| Formula | Space group | System | Functional | Remark | VBM depth below vacuum [eV] | lab value |
|---|---|---|---|---|---|---|
| InCdSbSe | - | (11-20)-oriented film, about 9 Å thick (on the ordered crystal's own axes), with P for the outermost Sb | r²SCAN | - | 5.5 | - |
| monoclinic CaLi2Br4(110) | C2/m | 16.2 Å film | PBEsol | - | 7.0 | - |
| ScAl5N6 | P31m | (10-10) surface, 9.6 Å film | LDA | - | 6.2 | - |
| orthorhombic ZnCd2Se3(010) | Imm2 | 12.6 Å film | HSE12 | - | 6.4 | - |
| rhombohedral ordered Mg0.2Hg0.8Te(010) | R3m | 9.2 Å film | HSE06 | - | 5.5 | - |
| monoclinic TiZrHf2Se8 | C2/m | 2D sheet, 3 layers | HSE12s | - | 6.0 | - |
| trigonal AlBNP(11-20) | P3m1 | 9.5 Å film | BEEF-vdW | - | 5.3 | - |
| orthorhombic Ti2N2S(010) | Cmc21 | 8.9 Å film | optPBE-vdW | - | 6.0 | - |
| orthorhombic HfCa2O4(100) | Pbam | 8.5 Å film | PBEsol | - | 5.6 | - |
| TlSe-type In0.5Ga0.5Te(100) | I4/mcm | 8.3 Å film | PBEsol | - | 5.0 | - |
| tetragonal CrCu2S4 | P-42m | 2D sheet, 2 layers | HISS | - | 6.3 | - |
| monoclinic SnMgPAs(010) | Cc | 12.7 Å film | PBEsol | - | 5.4 | - |
| monoclinic ZrCu2S3(001) | C2/m | 19.2 Å film | PBEsol | - | 4.7 | - |
| hexagonal WSTe | P63mc | 2D sheet, 2 layers | HSE06@PBE | doubtful | 3.3 | - |
| monoclinic Sn4ZrS10 | C2/m | 2D sheet, 1 layer | HSE06+D3(BJ) | - | 7.3 | - |
| rhombohedral In2O3(11-20) | - | 11.0 Å film | TASK | - | 6.6 | In2O3 (Ia-3): ionisation energy = 8.15 eV |